Simulation summary

[DFT-PBEsol] C2Ge2Si3Sn (Pm), substitutional bismuth impurity at the tin site (site 1 of 2), substituted fraction x = 1/4: D(E) averaged from about 0.4 eV below to about 0.4 eV above EF = 0.169 states/eV per atom
[vdW-DF-cx] AgAu8Pd2, (110) slab, roughly 8 angstroms thick, using the ordered phase's crystallographic axes: D(E) averaged from about 0.2 eV below to about 0.2 eV above EF = 0.283 states/eV per atom
[DFT-PBEsol] MnTa, (110) slab, roughly 13 Å in thickness, outermost Mn sites occupied by Co: average nearest-neighbor distance = 2.557 angstrom, distance between the outermost atomic planes = 10.72 angstrom, minimum distance d_min from a substitution site to any atom in the rest of the slab = 2.472 angstrom
[DFT-PBEsol] Al3CuTi2 (P63/mmc), neutral aluminum-site vacancy, cell size N_atoms = 36: D(E) averaged from about 0.4 eV below to about 0.4 eV above EF = 0.857 states/eV per atom, spin polarisation of the electronic states near the Fermi level = -7.72 %, M_tot per cell = 6.46 μB, maximum local spin moment = 0.488 μB
[r2SCAN+SOC] Pt2SSe5Ta (P3m1): D(E) averaged from about 0.4 eV below to about 0.4 eV above EF = 0.242 states/eV per atom
[PET-MAD-S 1.6 (machine-learned potential)] CuPt3 (C2/m), neutral platinum-site vacancy (next to 12 Pt), 36-atom supercell, Pt-rich conditions: energy of formation = 0.9 eV
[DFT-HSE06] beta-diniobium carbide, (11-20) facet, 10.8 Å thin film (remark: doubtful: it includes the strain energy of another functional's geometry): E_surf = 3.5 J/m²
[DFT-PBEsol] B2CoLaRu (I-4m2): formation energy from the elements = -0.5 eV/atom
[revTPSS] As2CdSr2 (Cmc21), neutral cadmium-site vacancy, relative to the pure elements, supercell of 30 atoms (remark: doubtful: it includes the strain energy of another functional's geometry): energy of formation = 2.1 eV
[DFT-r2SCAN] Al4As3P (P3m1), (11-20) facet, 7.9 Å thin film: valence band maximum below the vacuum level = 5.9 eV
[DFT-PBEsol] InRuZr (Cmcm), (110) facet, 8.1 Å thin film: electron work function = 3.4 eV
[DFT-HSE06] Al5As2GaP4 (P3m1), neutral aluminum antisite on the arsenic site (next to 4 Al), relative to the pure elements, supercell of 36 atoms (remark: doubtful: it includes the strain energy of another functional's geometry): energy of formation = 4.4 eV
[AM05] Pb5S4Se (I4/m): me* = 0.14 mₑ
[DFT-PBEsol] AsSSc2 (R-3m), (11-20) facet, 9.3 Å thin film: D(E) averaged from about 0.2 eV below to about 0.2 eV above EF = 0.453 states/eV per atom
[DFT-r2SCAN] AlIn4Sb5 (I-4m2), (100) facet, 6.9 Å thin film: conduction band minimum below the vacuum level = 4.5 eV
[DFT-r2SCAN] Ga2AlAs3 (Cc), C substituting for As (site 3 of 3), 1 in 24: ΔE_sub = 2.6 eV
[DFT-HSE06] NiAs-type nickel polonide: D(E) averaged from about 0.4 eV below to about 0.4 eV above EF = 0.431 states/eV per atom
[DFT-HSE06] RbCuF3 (I4/mcm), (100) surface, 11.8 Å film (remark: doubtful: it includes the strain energy of another functional's geometry): E_surf = 0.2 J/m²
[MS1] double perovskite Ba2DyO6Sb: formation energy from the elements = -2.8 eV/atom
[PBEsol+DMFT] L12 Cu3Pd, substitutional chromium impurity at the palladium site, substituted fraction x = 1/8: max. long-lived d moment (PM state) = 4.190 μB, max. instantaneous d moment = 4.286 μB
[SevenNet-0 (machine-learned potential)] AuHgNi10 (C2/m): average volume per atom = 12 Å³/atom
[DFT-r2SCAN] CrV (Cmmm), (010) facet, 4.1 Å thin film: average nearest-neighbor distance = 2.361 angstrom, extent of the slab's atomic coordinates along the surface normal = 2.120 angstrom, shortest nearest-neighbor distance = 2.249 angstrom
[DFT-HSE06] CaMg5Sn6, (010) slab, ~14 Å thick ({110} of the parent tetragonal lattice), outermost Mg replaced by Zn: calculated energy gap = 0.0 eV
[r2SCAN+D3(BJ)-ATM+SOC] HfTa4Nb5 (P4/mmm), (101) surface, 6.4 Å film: electron work function = 3.8 eV
[r2SCAN+D3(BJ)] Ir8Pt (I4/mmm), neutral oxygen at an interstitial site, cell size N_atoms = 27: D(E) averaged from about 0.4 eV below to about 0.4 eV above EF = 0.926 states/eV per atom
[DFT (LDA)] D022 niobium trialuminide (I4/mmm), substitutional tin impurity at the aluminum site (site 2 of 2), substituted fraction x = 1/27 (remark: doubtful: it includes the strain energy of another functional's geometry): ΔE_sub = 0.9 eV
[SOGGA] LaNRh2Si2 (I4/mmm), (100) facet, 6.0 Å thin film: calculated energy gap = 0.0 eV
[HISS] CoIr (P-3m1), (10-11) facet, 6.6 Å thin film: electron work function = 4.5 eV
[AM05] MgSeTe3Zn3 (Cm), neutral tellurium-site vacancy (next to 4 Zn), relative to the pure elements, supercell of 32 atoms (remark: doubtful: it includes the strain energy of another functional's geometry): energy of formation = 2.8 eV
[DFT-HSE06] Ag3FSe3Te (R3m): median photon energy of the optical transitions = 5.589 eV
[DFT-PBEsol] CeCoSi2 (Cmcm), Ga substituting for Si (3-fold site), 1 in 16: ΔE_sub = 0.6 eV
[DFT (LDA)] Ce2Si7 (Cmmm): D(E) averaged from about 0.4 eV below to about 0.4 eV above EF = 1.057 states/eV per atom